Simulation summary

compound & case & method & remark & nearest-neighbour B–Ga distance, charge state -2 [Å] & B displacement from the ideal lattice site, charge state -2 [Å] \\
\hline
corundum-type gallium oxide & B$_{\mathrm{O}}$ & DFT-HSE06 & this charge state isn't settled & 1.95 & 0.03 \\